Calculated properties

formula  space group  theory  calculated bandgap energy [eV]
Co2WSi2  Fmmm  BEEF-vdW  0.00